Simulation summary

We ran ωB97X-D3(BJ) on the transition state of the gas-phase ligand exchange MoO2Cl2 + AlH3 → MoH(O)2Cl + AlH2Cl (singlet path, step 2 of 2) and found that its Mo-Cl internuclear distance for the bond broken in going from reactants to products is 2.66 Å, its Mayer bond order of the Mo–Cl bond broken in the reaction is 0.44, its Al-H internuclear distance for the bond broken in going from reactants to products is 2.15 Å, its Mayer bond order of the Al–H bond broken in the reaction is 0.14, its Mo-H internuclear distance for the bond formed in going from reactants to products is 1.72 Å and its molybdenum-hydrogen bond order from Mayer analysis for the bond that the reaction forms is 0.78.
We ran ωB97X-D3(BJ) on the gas-phase conversion of MoCl$_{5}$ to Mo(HCOO)Cl$_{4}$ via protonolysis by HCOOH with release of HCl and found that its bond length r(Mo–Cl) (reactant 1, reacting bond) is 2.28 Å, its Mo–Cl Mayer bond order in the first reactant (reacting bond) is 1.13, its q$_{Hirshfeld}$(Mo) in the first reactant is 0.65 e, its separation between the H and O atoms of the second reactant's reacting bond is 0.97 Å and its Mayer bond order of the second reactant's reacting hydrogen–oxygen bond is 0.95.
When the gas-phase insertion MoO2Cl2 + SiCl2 → MoO2(SiCl3)Cl is calculated with ωB97X-D3(BJ) (remark: a species has a lower, rearranged form), the Mo···Cl distance for the cleaved bond in the product is 3.70 Å, the Mayer bond order of the broken Mo-Cl bond in the product is 0.05, the Mo–Si internuclear separation for the product's new bond is 2.53 Å, the Mo–Si Mayer bond order in the product (new bond) is 0.89, the Si–Cl internuclear separation for the product's new bond is 2.03 Å and the Si–Cl Mayer bond order in the product (new bond) is 1.22.
We ran ωB97X-D3(BJ) on the first-order saddle point on the gas-phase protolysis pathway from MoCl$_{5}$ + N$_{2}$H$_{4}$ to Mo(NH$_{2}$NH)Cl$_{4}$ + HCl (S = 1/2 pathway) and found that its distance between the Mo and Cl atoms of the bond being broken is 2.63 Å, its Mo-Cl Mayer bond order (breaking bond) is 0.56, its distance between the H and N atoms of the bond being broken is 1.30 Å, its H-N Mayer bond order (breaking bond) is 0.34, its length of the developing molybdenum–nitrogen bond is 2.10 Å and its Mayer bond index for the forming Mo-N bond is 1.29.
When gaseous MoCl(OiPr)4 is calculated with PBE0-D3(BJ), the Mo-Cl internuclear separation (center-ligand) is 2.397 Å, the minimum Mo-O distance from the central atom to a ligand is 1.829 Å, the maximum Mo-O distance between the central atom and its ligands is 1.896 Å, the q$_{IAO}$ of the central Mo is 1.67 e and the QTAIM charge on the central Mo is 2.53 e.
When the transition state for the gas-phase reaction of MoCl$_{5}$ with SiH$_{3}$NHSiH$_{3}$ to give Mo(N(SiH$_{3}$)$_{2}$)Cl$_{4}$ and HCl (doublet path; second reactant: a molecular model of an imide bridge; surface modeled: silicon nitride) is calculated with ωB97X-V, the distance between the Mo and Cl atoms of the bond being broken is 2.74 Å, the Mo-Cl Mayer bond order (breaking bond) is 0.54, the distance between the H and N atoms of the bond being broken is 1.43 Å, the H-N Mayer bond order (breaking bond) is 0.22, the length of the developing molybdenum–nitrogen bond is 2.02 Å and the Mayer bond index for the forming Mo-N bond is 0.79.